{"compound": "antiperovskite Ba3SnO", "space_group": "Pm-3m, no. 221", "method": "r2SCAN+rVV10", "net magnetization [μB/atom]": 0.0}
{"compound": "TiRhZn", "space_group": "P-3m1", "method": "r2SCAN", "net magnetization [μB/atom]": 0.0}
{"compound": "MgZn2BeTe4", "space_group": "Pmn2_1, no. 31", "method": "r2SCAN+rVV10", "net magnetization [μB/atom]": 0.0}
{"compound": "PbSn7Te8", "space_group": "Fm-3m, no. 225", "method": "r2SCAN+rVV10", "net magnetization [μB/atom]": 0.0}
{"compound": "CsNi3B3", "space_group": "Cmcm, no. 63", "method": "r2SCAN", "net magnetization [μB/atom]": 0.0}
{"compound": "Th6PtCd2", "space_group": "P-62m", "method": "r2SCAN", "net magnetization [μB/atom]": 0.0}
{"compound": "BaLaZn2Si2", "space_group": "P-3m1, no. 164", "method": "r2SCAN", "net magnetization [μB/atom]": 0.0}
{"compound": "GaAl5Sb2As4", "space_group": "P-4m2, no. 115", "method": "r2SCAN+rVV10", "net magnetization [μB/atom]": 0.0}